Calculated properties

Ti on Hf's site next to interstitial Li in monoclinic HfO2 (P21/c) (net spin 0 μB at charge +1 and 1 μB at charge 0) was studied in DD-r2SCAN (remark: the host also self-traps holes; such barriers missed their lab check, and real ones can be far lower), where its height of the crossing point above the initial-state minimum in the configuration coordinate diagram, hole capture at q = 0 equals 2.37 eV and its E_b (Marcus), hole capture, q = 0 equals 1.48 eV.

The etch step HCl(g) → Cl (on 1 Al) + H (on 1 O), with the surface's O-Al and O-Al parted (HCl splitting its H-Cl bond, starting over Al and O) on a-Al₂O₃ with a surface fluorine concentration of 7.2 at./nm² (periodic slab with a lateral area of 1.11 nm²) was studied in rev-vdW-DF2//r2SCAN+rVV10 (remark: not checked against measurements; a lower path may exist; a surface atom is also pulled from its site; one patch of a glass that a learned potential made; the surface is metastable, as it has a lower form), where its activation barrier relative to the adsorbed reactants equals 0.41 eV, its ΔE_TS vs. isolated reactants equals -0.23 eV and its E_a (reverse) equals 0.88 eV.

The band of the wag of SiH2 bonded to two Si (one mode per cell) at the reacting site after the step Si2H6(g) → Si2H5* + H* (at two neighbouring top atoms (bare Si and bare Si)) on otherwise H-covered Si(111) (1.2 nm² cell) was studied in rev-vdW-DF2 (remark: not checked against measurements; the product may have lower forms), where its I_IR per cell (E ⊥ surface) equals 65 km/mol.

Within r2SCAN+rVV10, Hf₀.₅Zr₀.₅O₂ (polar orthorhombic, No. 29) doped with La on 6.25% of cation sites and H on 3.12% of anion sites (zero external stress, one special quasi-random Hf₁₅Zr₁₅La₂O₆₂H₂ cell, domain-wall-free switching with interchange of the spacer and polar layers) (remark: not checked against measurements) is found to have an energy of the switched state referenced to the as-built state, dopants staying on the same sites of 34.8 meV per formula unit and a P_sp (half the switching charge along c) of 50.2 μC cm⁻².